At the r2SCAN+U level, AlWO4 (space group P2_1/c) shows an RMS atomic displacement (O, a axis, 298 K) of 0.065 Å, a root-mean-square displacement of oxygen atoms along b at 298 K of 0.068 Å and a root-mean-square displacement of oxygen along the c axis at 298 K of 0.066 Å.

According to HSE06 + SOC, n-type carriers in zavaritskite (bismuth oxide fluoride) (space group P4/nmm) has a maximum power factor divided by relaxation time at 900 K with a Seebeck coefficient magnitude of at least 100 μV/K of 17 ×10¹⁰ W/(m K² s).